Simulation summary

formula  symmetry  case  functional  remark  result
intermetallic NbAu3  P4/nmm, No. 129  -  HSE06  -  formation energy -0.02 eV per atom
intermetallic W2Cu3Zn  P4/mmm, No. 123  in the W2Ir3Zn lattice  r2SCAN  -  resistivity times mean free path, ρλ (along c) 24.67 10⁻¹⁶ Ω m²
Sr2MnO2Cl2  I4/mmm  -0.8% uniaxial strain along [001]  r2SCAN+rVV10  -  largest spin moment on one atom 4.214 μB; energy relative to the unstrained cell 0.278 meV/atom; uniaxial stress, positive in tension -0.714 GPa
barium scandium copper telluride (BaScCuTe3)  Cmcm, No. 63  -  AM05  doubtful: it includes the strain energy of another functional's geometry  formation energy -1.14 eV per atom